Computed values

| crystal | space group | theory | remark | B$_0$ [GPa] |
|---|---|---|---|---|
| Ta5W4Co | P4/mmm | PET-OMat-S (machine-learned potential) | - | 229 |
| Ag$_2$KPCl$_6$ | R3, no. 146 | SevenNet-0+D3(BJ) (machine-learned potential) | doubtful: it relaxed to a cell whose proportions differ from the given one's by over 8% | 9 |